- Ir2CaGe2 (I4/mmm): DFT (r2SCAN) mean E_vac for a set of vacancies 1.71 eV
- AmY3Ge3 (R3c): DFT (r2SCAN) mean E_vac for a set of vacancies 1.99 eV
- Ni5Nb (F-43m): DFT (r2SCAN) mean E_vac for a set of vacancies 1.71 eV
- TiZr4Ge3 (I4/mcm): DFT (r2SCAN) mean E_vac for a set of vacancies 2.20 eV
- ZnRe6Mo2W3Hf6 (C2): DFT (r2SCAN) mean E_vac for a set of vacancies 3.46 eV
- AlNiTi (Imma): DFT (r2SCAN) mean E_vac for a set of vacancies 2.27 eV
- Al14Ca13 (C2/m): DFT (r2SCAN) mean E_vac for a set of vacancies 0.73 eV
- AlRe3ZrSc (P6_3mc): DFT (PBEsol) mean E_vac for a set of vacancies 3.43 eV
- Sc2CuSi (I41md): r2SCAN+rVV10 mean E_vac for a set of vacancies 2.04 eV
- Ni3Nb2Si (P2_1/m): DFT (r2SCAN) mean E_vac for a set of vacancies 1.97 eV
- Co2ZrScSi2 (Pmc2_1): DFT (r2SCAN) mean E_vac for a set of vacancies 2.46 eV
- ordered Ta1.5Nb0.5Si (Fmm2): DFT (r2SCAN) mean E_vac for a set of vacancies 2.75 eV
- IrThGe (P6_3/mmc): DFT (r2SCAN) mean E_vac for a set of vacancies 1.91 eV
- Sn7InCu4Rh4Zr8 (P2): DFT (r2SCAN) mean E_vac for a set of vacancies 2.58 eV
- Ni12Hf3Sc (Im-3m): DFT (r2SCAN) mean E_vac for a set of vacancies 1.97 eV
- AlGa3Co8Ta4 (I4/mmm): DFT (r2SCAN) mean E_vac for a set of vacancies 1.80 eV
- Al4ZnNb10 (I4/m): DFT (r2SCAN) mean E_vac for a set of vacancies 2.40 eV
- Al3Be3Cu4YCa (C2): DFT (r2SCAN) mean E_vac for a set of vacancies 1.62 eV
- Ti3Cr2Si3 (P63/mcm): DFT (r2SCAN) mean E_vac for a set of vacancies 2.28 eV
- ZnCa4Si3 (Imm2): DFT (r2SCAN) mean E_vac for a set of vacancies 1.47 eV
- Nb7Ta5 (Cmmm): DFT (r2SCAN) mean E_vac for a set of vacancies 2.71 eV
- Ga3Co4Mn (Pmmm): DFT (r2SCAN) mean E_vac for a set of vacancies 0.49 eV
- 1H-AlCaSi: DFT (r2SCAN) mean E_vac for a set of vacancies 1.14 eV
- Al2OsFeTa2 (P2_1/m): DFT (r2SCAN) mean E_vac for a set of vacancies 2.53 eV